Computed values

| Formula | Case | Theory | Remark | Impurity segregation energy with respect to a substitutional lattice site in bulk Al3Sc (negative if bound) [eV] |
|---|---|---|---|---|
| Cl_Sc substitutional defect at the Σ3 (112)[1-10] symmetric tilt GB in Al3Sc (L1_2) | Sc-site substitution at the site of greatest compression, GB area per solute 1.64 nm² | r2SCAN | not checked against measurements; the solute relaxes over 1 Å off that site | -0.87 |